Simulation summary

compound & space group & case & functional & remark & result \\
\hline
Mo$_4$S$_3$Se$_2$Te$_3$ & P3m1 & Bi on the Te site (site 2 of 3), 1 in 9 & LDA & - & theoretical gap between filled and empty levels 0.000 eV \\
LiBSTe & Pmm2 & neutral B-on-Li antisite defect, 32-atom cell & PBEsol & - & density of states within about 0.4 eV of the Fermi level 0.218 states/eV per atom \\
MoPt2 & - & (001) film, about 12 Å thick, with Pd for the outermost Pt & PBE & - & density of states within about 0.2 eV of the Fermi level 0.931 states/eV per atom \\
LiAg & I4$_1$/amd & (001) surface, 4.5 Å film & PBEsol+D3 & doubtful & density of states within about 0.2 eV of the Fermi level 0.365 states/eV per atom \\
Hg$_2$Sb$_2$Te$_5$ & P$\bar{3}$m1 & neutral F interstitial, 36-atom cell, from the pure elements & PBE+D3(BJ) & - & formation energy -1.63 eV \\
ordered TiSi$_{0.5}$Ge$_{0.5}$ & P$\bar{6}$m2 & neutral Ge vacancy defect, 36-atom cell, from the pure elements & BLYP & doubtful: it includes the strain energy of another functional's geometry & formation energy 1.74 eV \\
cubic PdSe$_2$ & - & P on the Se site, 1 in 16 & PBE & - & substitution energy -0.16 eV \\
GaAlNP & R3m & (11$\bar{2}$0) surface, 7.0 Å film & PBE & - & mean distance to the nearest neighbour 1.936 Å; distance between the film's outermost nuclei 6.019 Å; shortest distance between two atoms 1.734 Å \\